Computed values

formula; symmetry; case; theory; remark; ideal strength under uniaxial strain (estimated at the r2SCAN peak strain) [GPa]
AlAs (aluminum arsenide); F-43m, cubic; strained along the (111) plane normal, no lateral cell relaxation; HSE06 on r2SCAN geometries; not checked against measurements; 14.7